Relaxed structures from a DFT study of Ru at the Σ5 (310)[001] symmetric tilt grain boundary in bcc W

They can include metastable forms and reference structures, such as a clean host or a free molecule. Learned potentials proposed many of the starting structures, and made any amorphous part.

A bicrystal and its third vector (RuW129), relaxed in r2SCAN:
130
Lattice="7.9225 5.0106 0.01 -7.9225 5.0106 -0.0092 0.0324 0.0021 26.6589" pbc="T T T"
W -6.339 4.471 -0.01
W 6.337 4.472 0.008
W 0.375 1.504 1.22
W -4.38 6.516 1.22
W -1.21 6.514 1.229
W 1.958 6.516 1.23
W 5.128 6.515 1.23
W -4.454 3.511 2.139
W -1.285 3.511 2.14
W 1.884 3.51 2.148
W 5.052 3.51 2.159
W 0.299 8.521 2.15
W -6.031 5.497 3.158
W -2.862 5.498 3.167
W 0.307 5.497 3.168
W 3.476 5.498 3.166
W 6.644 5.498 3.164
W -2.859 2.509 4.168
W 0.309 2.508 4.168
W 3.477 2.509 4.178
W -1.275 7.52 4.177
W 1.895 7.52 4.178
W -4.448 4.506 5.155
W -1.281 4.508 5.157
W 1.888 4.508 5.163
W 5.059 4.507 5.175
W 0.307 9.516 5.166
W -1.275 1.498 6.152
W 1.893 1.499 6.165
W -2.86 6.509 6.169
W 0.309 6.508 6.165
W 3.479 6.509 6.165
W -2.86 3.505 7.167
W 0.309 3.505 7.165
W 3.479 3.505 7.179
W -1.276 8.517 7.177
W 1.893 8.516 7.174
W 0.31 0.498 8.17
W -4.447 5.503 8.173
W -1.28 5.51 8.181
W 1.886 5.509 8.169
W 5.061 5.505 8.18
W -1.273 2.493 9.151
W 1.897 2.496 9.167
W -2.864 7.508 9.165
W 0.3 7.505 9.167
W 3.481 7.498 9.166
W -6.034 4.513 10.161
W -2.853 4.518 10.168
W 0.318 4.514 10.166
W 3.483 4.515 10.177
W 6.652 4.522 10.174
W 0.305 1.494 11.182
W -4.466 6.486 11.174
W -1.323 6.534 11.216
W 1.874 6.504 11.182
W 5.06 6.489 11.196
Ru 5.076 3.517 12.046
W -4.383 3.486 12.09
W -1.199 3.492 12.086
W 1.986 3.509 12.102
W 0.353 8.517 12.095
W -6.295 5.536 13.31
W -3.127 5.547 13.308
W 6.376 5.532 13.334
W 0.03 5.552 13.322
W 3.18 5.596 13.349
W 4.486 3.493 14.495
W -5.056 3.508 14.557
W -1.9 3.505 14.55
W 1.264 3.5 14.559
W -0.294 8.506 14.577
W -4.983 6.523 15.442
W -0.245 1.496 15.455
W -1.823 6.508 15.474
W 1.345 6.508 15.469
W 4.517 6.503 15.471
W -6.584 4.526 16.481
W -3.417 4.524 16.481
W -0.246 4.52 16.48
W 2.93 4.514 16.47
W 6.086 4.515 16.489
W -1.834 2.495 17.488
W 1.34 2.5 17.496
W -3.416 7.512 17.486
W -0.246 7.508 17.504
W 2.922 7.508 17.501
W -0.244 0.501 18.472
W -4.997 5.514 18.472
W -1.828 5.51 18.486
W 1.343 5.51 18.483
W 4.51 5.51 18.483
W -3.416 3.51 19.474
W -0.247 3.509 19.472
W 2.922 3.51 19.48
W -1.832 8.519 19.482
W 1.337 8.521 19.485
W -1.831 1.503 20.485
W 1.338 1.502 20.496
W -3.415 6.514 20.493
W -0.246 6.513 20.497
W 2.923 6.513 20.495
W -4.996 4.512 21.483
W -1.827 4.512 21.484
W 1.342 4.512 21.482
W 4.51 4.512 21.493
W -0.244 9.523 21.493
W -3.416 2.513 22.471
W -0.247 2.514 22.471
W 2.922 2.514 22.48
W -1.831 7.524 22.481
W 1.338 7.523 22.481
W -6.583 5.501 23.485
W -3.414 5.502 23.493
W -0.245 5.501 23.495
W 2.924 5.502 23.494
W 6.093 5.502 23.493
W -4.991 3.515 24.499
W -1.822 3.515 24.501
W 1.348 3.515 24.509
W 4.517 3.515 24.519
W -0.237 8.526 24.509
W -0.312 1.508 25.419
W -5.063 6.52 25.419
W -1.895 6.52 25.428
W 1.272 6.519 25.429
W 4.442 6.52 25.429
W -3.137 4.475 26.649
W 0.032 4.472 26.65
W 3.2 4.476 26.659
